Formula  Space group  System  Functional  Remark  Magnetic moment per atom [Bohr magnetons per atom]
IrCo4  I4/mmm  (101) surface, 7.6 Å film  DFT (LDA)  -  1.28
PtCoGe  P3m1  (11-20) surface, 8.1 Å film  BEEF-vdW  -  0.45
HfVS2Se2  Pm  -  r2SCAN+D3(BJ)  -  0.18
Pu2Pd2In (100) surface  P4/mbm  3.7 Å slab  DFT (LDA)  not the ground state  2.29
ZrCoC (10-10) surface  P-62m  10.3 Å slab  r2SCAN+rVV10  -  0.33
RhNi3 (111) surface  Pm-3m  6.2 Å slab  DFT (r2SCAN)  doubtful  0.92
Rb2NiBr5  I4mm  -  hybrid DFT (HSE06)  -  0.12
Ru2Co  P-6m2  -  DFT-PBEsol  -  0.34
iron(III) arsenate (100) surface  Pmn21  8.7 Å slab  hybrid DFT (HSE06)  not the ground state  0.83
RuCo2Ni2Al5 (010) surface  Amm2  4.0 Å slab  vdW-DF2  -  0.19
MoRu2  -  (0001) thin film, t ≈ 13 Å, outermost Ru atoms replaced with Fe  HSE12s  -  1.13
FeCoNi2  P-3m1  -  HISS  doubtful: the run may have ended in a false, metastable or unconverged electronic or spin state  1.59
Rb4IrO4 (010) surface  C2/m  6.5 Å slab  HSE03  -  0.33
CdCo2F6 (10-11) surface  P-31m  13.2 Å slab  r2SCAN+rVV10  -  0.67
ErMn2Ge2  I4/mmm  -  hybrid DFT (HSE06)  -  2.01
Co2Ni2GeSi3 (110) surface  Fmm2  6.6 Å slab  hybrid DFT (HSE06)  -  0.30
HfCrAl4  Pmma  (001) surface, 13.1 Å film  HSE12  -  0.52
CuSnZnMnSe4  C2  -  DFT-PBEsol  -  0.53
VOBr2  Immm  sheet, 1 layer  HISS  -  0.25
Ru4Ir4Co  -  (100) thin film, thickness ≈ 8 Å, indices referred to the ordered cell, Rh substituted for the outermost Ir  DFT-PBEsol  -  0.11
rhombohedral chromic iodide  -  two-dimensional structure, 1 layer thick  HSE06+D3(BJ)  -  0.75
PtNi4  I4/m  -  rMS-RPBEl  -  0.67
Ca2RhF8  C2/m  (001) surface, 4.2 Å film  vdW-DF2  -  0.09
CoNi2  I41/amd  -  DFT (r2SCAN)  -  1.13
orthorhombic YFO  Pnma  -  DFT (r2SCAN)  -  0.92
rock-salt chromium(III) nitride (001) surface  Fm-3m  6.1 Å slab  TM  not the ground state  1.32
Dy2AuAl6Si4  R-3m  -  PBEsol+SOC  not the ground state  0.69
CrMoFe  Cmmm  -  DFT (r2SCAN)  doubtful  0.62
Pt2Co3Ni2Al7  P2/m  -  DFT (LDA)  -  0.10
CsAgRuBrCl5  P1  -  TASK  -  0.22
Ta2RuFe3  P63/mmc  (10-10) surface, 4.1 Å film  HSE12  -  1.37
Pd2Ni  -  (001) thin film, thickness ≈ 12 Å, indexed as {110} in the underlying cubic cell  DFT-PBEsol  -  0.54